{"compound": "LaLu₃N₂Se₂F₂", "space_group": "Cm, No. 8", "method": "PBEsol", "remark": "doubtful", "effective mass of electrons [m_e]": 0.84}
{"compound": "Sn₅Ge₄Si", "space_group": "Imm2, No. 44", "method": "PBEsol", "lowest ω_opt(Γ) (< 0 if imaginary) [1/cm]": 33.96}
{"compound": "MgCd₄O₅", "space_group": "I4̄, No. 82", "system": "under uniaxial strain of -0.75% in the [001] direction", "method": "PBEsol0+SOC", "calculated band gap [eV]": 2.23}
{"compound": "ScIrFeGa", "space_group": "F-43m", "method": "PBEsol", "remark": "doubtful; without LO-TO splitting", "maximum zone-center phonon frequency (no LO-TO splitting) [1/cm]": 281}